Simulation summary

## Pb2HfTiO6 (I4mm)
r²SCAN results
remark: doubtful
electron effective mass: 0.96 m_e

## Sn2Ge2SeTe3 (Cm)
GLLB-SC results
remark: doubtful
electron effective mass: 0.21 m_e

## Zn5S2Se2Te (Imm2)
GLLB-SC results
electron effective mass: 0.14 m_e

## Sn2SiGe7C10 (C2)
r²SCAN results
electron effective mass: 0.34 m_e

## PtSe2, sheet, +2.4% uniaxial strain in its plane, at right angles to a shortest lattice vector
GLLB-SC results
remark: doubtful
electron effective mass: 0.31 m_e

## Ge2SnSiO8 (Pmmm)
r²SCAN results
electron effective mass: 0.27 m_e

## In2B3N3P2 (Cm), at p = 5 GPa
GLLB-SC results
electron effective mass: 0.55 m_e

## Sr2ZrHfO6 (Pmm2)
GGA-PBE results
electron effective mass: 0.61 m_e

## NaAgCl2 (P4/mmm)
rev-vdW-DF2 results
electron effective mass: 0.30 m_e

## wurtzite AlN (P63mc)
PBE+D3(BJ) results
electron effective mass: 0.30 m_e

## SnGeSi4N8 (Pm)
GFN1-xTB (tight binding) results
electron effective mass: 0.99 m_e

## In2BN3 (P63mc)
TASK results
electron effective mass: 0.14 m_e

## MgZn4S4Se (R3m)
GGA-PBEsol results
electron effective mass: 0.17 m_e

## HfZrO4 (Pc), at 16 GPa
GGA-PBE results
remark: doubtful
electron effective mass: 1.66 m_e

## B5P3As2 (R3m), biaxially strained by +3% in the (0001) plane
r²SCAN results
electron effective mass: 0.34 m_e

## SbSBr (Pnma), biaxially strained by +2% in the (010) plane
PBE+D3(BJ) results
remark: doubtful: the k-points may have missed a band edge, or a crossing of bands
electron effective mass: 0.39 m_e

## SnSiO4 (Pc), +2% (001) biaxial strain, out-of-plane dimension fixed
GGA-PBEsol results
electron effective mass: 0.64 m_e

## HfZrSi2O8 (I-4m2), biaxially strained by -4.5% in the (110) plane
GGA-PBEsol results
electron effective mass: 1.60 m_e

## Na2PdC2 (P-3m1), biaxially strained by +2.4% in the (0001) plane
WC results
electron effective mass: 0.23 m_e

## PbAl2S4 (Cccm), +2% biaxial strain in the (001) plane
GGA-PBEsol results
electron effective mass: 0.54 m_e

## MgGeO3 (R32), biaxially strained by +0.8% in the (11-20) plane
mBJ results
electron effective mass: 0.40 m_e

## HfMoO5 (C2/m), Cm site ordering, fraction of unlike pairs = 86%
DFT-LDA results
remark: doubtful
electron effective mass: 0.81 m_e

## SiGeN2O (Cc), uniaxial [100] strain of +2%
r²SCAN results
electron effective mass: 0.41 m_e

## MgCdZn2O4 (Pm), sheared by +1.5% between the [100] and [010] axes
WC results
electron effective mass: 0.16 m_e